melilite-type K2CoV2O7, F(O) (next to 2 V), 1 out of 14 | vdW-DF2 | M_tot per cell 5 μB | largest local magnetic moment (spin contribution) 2.444 μB
TaCu2 (space group P6/mmm, No. 191), Zr(Ta), 1 out of 12 | PBEsol | DOS near E_F (about ±0.4 eV) 0.310 states/eV per atom
CuZnTe2 (space group P3m1), (11-20) surface, 6.2 Å film | r²SCAN+rVV10 | work function Φ 5.48 eV
Ga4Al2N5P (space group Cm, No. 8), neutral V(Ga) (site 3 of 4), 36-atom supercell | r²SCAN0 (remark: doubtful) | calculated largest energy gap near the Fermi level 0.758 eV | M_tot per cell 0.500 μB | largest local magnetic moment (spin contribution) 0.587 μB
Ga4Al4PAs7 (space group R3, No. 146), Ge(Al) (site 2 of 2), 1 out of 8 | r²SCAN+D3(BJ) (remark: doubtful) | M_tot per cell 0.926 μB
Lu2Ti2O7 (space group C2/m), neutral Ti vacancy, 33-atom cell | SOGGA | M_tot per cell 4 μB | largest local magnetic moment (spin contribution) 0.724 μB
Ti5Mo (space group P-1, No. 2), (001) facet, 19.8-Å-thick slab | PBEsol | surface energy per unit area 1.96 J m-2
Mg2TaPd9 (space group P4/mmm), In substituting for Mg, 1 in 8 | rev-vdW-DF2 | DOS near E_F (about ±0.4 eV) 0.672 states/eV per atom
MgCd4O5 (space group I-4, No. 82), (100) facet, 3.9-Å-thick slab | r²SCAN (remark: doubtful: it includes the strain energy of another functional's geometry) | surface energy per unit area 1.40 J m-2
Mg2NbPd3 (space group P4/mmm, No. 123), (101) facet, 14.1-Å-thick slab | PBEsol | work function Φ 3.99 eV
Ti2TaMo3 (space group P3m1, No. 156) | r²SCAN | formation energy per atom -0.09 eV/atom
Ti4SnC2Se (space group P-6m2, No. 187), neutral V(C), pure-element reservoirs, 32-atom supercell | HSE06 (remark: doubtful: it includes the strain energy of another functional's geometry) | ΔE_f 3.33 eV
Au (gold), Ca(Au), 6.25% Ca substitution | MS0 | DOS near E_F (about ±0.4 eV) 0.293 states/eV per atom
Zr6RuTe2 (space group P31m, No. 157), P(Te), 1 out of 6 | SOGGA | DOS near E_F (about ±0.4 eV) 0.808 states/eV per atom
LiAuP2 (space group C2/m, No. 12), (010) facet, 14.5-Å-thick slab | HSEsol | calculated energy band gap 0.00 eV
V6Fe7 (space group R-3m, No. 166), (10-11) facet, 11.8-Å-thick slab | r²SCAN+rVV10 (remark: doubtful) | work function Φ 4.10 eV
PtSi2 (space group Pnnm, No. 58), (100) facet, 11.3-Å-thick slab | PBEsol | DOS near E_F (about ±0.2 eV) 0.527 states/eV per atom
SnTe3 (space group P4/mmm), As substituting for Sn, 1 in 8 | WC (remark: doubtful: it includes the strain energy of another functional's geometry) | substitution energy 1.11 eV
MgCu2GeTe4 (space group I-42m, No. 121), As(Te), 12.5% As substitution | HSE06 | calculated largest energy gap near the Fermi level 0.737 eV | calculated E_gap (HOMO-LUMO) 0.000 eV
Fe6Ga2Al (space group C2/m, No. 12), (100) facet, 7.9-Å-thick slab | r²SCAN+rVV10 | largest local magnetic moment (spin contribution) 3.157 μB
W2MoReS8 (space group Imm2), neutral Mo-on-W antisite, 24-atom cell | r²SCAN+SOC | DOS near E_F (about ±0.4 eV) 0.234 states/eV per atom
CdMg4ZnO6 (space group Cm, No. 8), neutral Cd(i), pure-element reservoirs, 36-atom supercell | PBEsol | ΔE_f 3.96 eV
Zr2PtGe2 (space group P4/mbm), neutral Zr vacancy, 30-atom cell, from the pure elements | PBEsol | ΔE_f 2.12 eV
Pb2CdSTe2 (space group P-3m1, No. 164), (11-20) facet, 10.8-Å-thick slab | r²SCAN+SOC | EA 3.97 eV